First-principles data

| compound | symmetry | case | functional | remark | result |
|---|---|---|---|---|---|
| anatase TiO2 | I41/amd | Co on Ti's site, charge 0, spin 1/2, about C2v symmetry, nucleus: O with 1 Co at 1.77 Å and 2 Ti at 2.00 Å, 1.77 Å from the atom with the most spin | PBEsol on HSE06 geometries | a lower, rearranged state exists | isotropic hyperfine parameter a for ¹⁷O -7.76 MHz; anisotropic part b of the ¹⁷O hyperfine interaction (A∥ = a<sub>iso</sub> + 2b) -33.1 MHz; ¹⁷O quadrupole coupling constant -3.16 MHz; Voronoi spin population of the atom 0.202 electrons |
| monoclinic HfO2 | P21/c | Al on Hf's site next to Y on Hf's site, charge -1, spin 1/2, about C1 symmetry, nucleus: O with 3 Hf at 2.04 to 2.13 Å, 4.9 Å from the atom with the most spin | DD-PBE0 on HSE06 geometries | this charge is never the stable one | isotropic hyperfine parameter a for ¹⁷O -2.95 MHz; anisotropic part b of the ¹⁷O hyperfine interaction (A∥ = a<sub>iso</sub> + 2b) -2.53 MHz; Voronoi spin population of the atom 0.014 electrons |
| corundum (Al<sub>2</sub>O<sub>3</sub>) | - | Si<sub>Al</sub>–Ca<sub>Al</sub>, charge +2, spin 1, about C1 symmetry, nucleus: O with 3 Al at 1.86 to 1.93 Å and 1 Ca at 2.14 Å, 2.15 Å from the atom with the most spin | HSE06 | - | isotropic hyperfine parameter a for ¹⁷O -32.2 MHz; anisotropic part b of the ¹⁷O hyperfine interaction (A∥ = a<sub>iso</sub> + 2b) -31.8 MHz; ¹⁷O quadrupole coupling constant -5.71 MHz; nuclear quadrupole coupling asymmetry η 0.31; Voronoi spin population of the atom 0.378 electrons; spin-up minus spin-down s occupation in the atom's PAW sphere 0.010 electrons |
| β-Ga2O3 | C2/m | Be on Ga's site next to Be on Ga's site, charge -1, spin 1/2, on the Ga site with 4 O at a mean 1.84 Å and the Ga site with 4 O at a mean 1.84 Å, about Cs symmetry, nucleus: O with 3 Ga at 1.84 to 1.94 Å, 2.64 Å from the atom with the most spin | PBEsol on HSE06 geometries | - | isotropic hyperfine parameter a for ¹⁷O -11.9 MHz; anisotropic part b of the ¹⁷O hyperfine interaction (A∥ = a<sub>iso</sub> + 2b) -18.6 MHz; ¹⁷O quadrupole coupling constant 4.10 MHz; Voronoi spin population of the atom 0.114 electrons |